Calculated properties

We ran DFT-LDA on YSc3AlN5 (space group Cm) (remark: doubtful: the gap is so narrow that the bands may be inverted) and found that its mean electron effective mass is 0.24 electron masses.
When Mg3Sn2SiN6 (space group P31m) is calculated with SCAN, the mean electron effective mass is 0.14 electron masses.